{"formula": "intermetallic IrNi2Cu", "sg": "Pmmm", "xc": "PBEsol", "lowest q = 0 optical phonon frequency ν_opt (minus sign if imaginary) [cm^-1]": 117.6}
{"formula": "barium nickel arsenide BaNi2As2", "sg": "C2/m", "case": "(110) slab, film thickness 11.8 Å", "xc": "PET-OMat-S (machine-learned potential)", "surface energy per unit area [J/m^2]": 0.51}